Calculated properties

1. H_fcc/Ru(0001) at θ_H = 1, surface Ru atom (bonded to 2 H and 9 Ru, and to Zr of the adsorbate; level with the adsorbate-free surface's top heavy atom; one of 2 alike) beside intact adsorbed Zr(NMe2)4, at a coverage of 0.99/nm²: RPBE ΔSCF on r2SCAN+rVV10 geometries (remark: its lab check passed, but had no case like this; partly dissociated, with a bond stretched by over 18%; a bond of the surface opens) Ru 3d5/2 core-electron binding energy (CEBE) from EF on a scale anchored to one measured line 279.72 eV, Ru 3d5/2 binding energy shift relative to the substrate peak -0.28 eV